compound & system & method & remark & result \\
\hline
an extra Pt atom in amorphous Ru50Ta50 & relaxed from the largest voids, mean over sites & r2SCAN meta-GGA & a learned potential made the glass & Bader charge of Pt (at rest) -1.34 e; Bader volume of Pt (at rest) 19.5 Å³; magnetic moment of Pt (at rest) 0 μB; distance from Pt to its nearest atom (at rest) 2.56 Å \\
amorphous phase of In-Ga-Zn-O with 1:3:6 cation stoichiometry & Zn atom (bonded to 4 O; 1.91 Å from the defect) at an O vacancy with one H 3.6 Å away (charge -1; as H on metal; the missing O was bonded to 4 Zn; the metals nearest to the vacant site are Zn at 1.6 Å, In at 1.6 Å, Zn at 1.9 Å, Zn at 3.3 Å and Zn at 3.5 Å) & HSE06 on r2SCAN geometries & such values missed their lab check; a learned potential made the glass; metals trap two of the electrons, and in HSE06 such forms are almost never as stable as charge +1; the sign means little, as η is near 1 & quadrupole coupling C_Q of ⁶⁷Zn -21.2 MHz \\
TiCl adsorbed on Al-terminated Al3Ti(110) precovered with 5.7 Al(CH3) per nm² & 1.4 nm² cell & optB88-vdW//rev-vdW-DF2 & the same calculation in rev-vdW-DF2 missed its lab check on clean surfaces; the layer has a lower arrangement that the search missed; the search may have missed a lower arrangement of the layer & formation energy (against Ti(s), HCl(g) and H2(g)) -2.12 eV; change in adsorption energy from the clean surface (positive if weaker) -0.50 eV \\
a regular Si-Si bond with added H near the interface of SiO2 on relaxed Si0.25Ge0.75(001) & 0.7 Å into the Si0.25Ge0.75 from interface 2 & HISS & one site in one model; the passivant doesn't stay bonded at the defect; the defect moves or rebonds away from this site; its rebonding leaves an atom further out short of a bond; the same calculation in HSE06 missed its lab check & transition level above valence band of Si0.25Ge0.75 (+1/-1) 0.60 eV \\
single interstitial Co atom in a-TiSi2O6 & ensemble mean over amorphous models, lowest-energy site in each & DD-PBE0 on r2SCAN geometries & not checked against measurements; a learned potential made the glass; charge or spin leaves the guest in some cells; this method may prefer other sites & transition level above valence band (+2/+1) 4.59 eV \\
(001)-oriented polar orthorhombic HfO2 (space group Pca2_1) between short-circuited (0001)-oriented rhenium electrodes & 8 cation layers, hexagonal close-packed Re strained into lattice match with the film, sharp-interface monodomain model, P relative to Fm-3m fluorite & r2SCAN+rVV10 & the same calculation in HSE06 missed its lab check; the electrode is strained by up to 5.3% & electron barrier (interface that the polarization points away from) 1.47 eV; electron barrier (interface that the polarization points toward) 2.82 eV; hole barrier (interface that the polarization points away from) 3.57 eV; hole barrier (interface that the polarization points toward) 2.22 eV \\
third transition state in the aqueous cleavage of the Sn-O bond of Sn(OH)3-OZn(OH)(H2O)2 (a cluster model of an oxide of In, Ga, Zn or Sn, such as IGZO or ITO) by oxalic acid & 3 further explicit waters, etchant at 1 mol/L, a path on which the metal first binds the new group; at this point: Sn-O forms, Sn-O breaks and H transfer & ωB97M-V/SMD//B3LYP-D4 & - & Sn-O Wiberg bond order (bond to the leaving group) 0.13; intrinsic atomic orbital charge on the central Sn 1.94 e; intrinsic atomic orbital charge on the leaving O -1.00 e; Sn-O Wiberg bond order (forming bond) 0.32 \\
second transition state in the aqueous oxidation of the Ge-Si bond of GeH2-Si on an edge of a ten-atom cage cut from silicon and capped with H, as on a (100) face, with Si elsewhere (a cluster model of SiGe) by H2O2 & 3 further explicit waters, etchant at 1 mol/L, multistep oxidation; at this point: Ge-O forms, Ge-Si breaks, O-O breaks and H transfer & B3LYP-D4/C-PCM & - & Ge-Si distance (bond to the leaving group) 2.514 Å; magnitude of the imaginary frequency 450 cm-1; Ge-O distance (forming bond) 2.554 Å; angle between the forming bond and the bond to the leaving group 41 degrees \\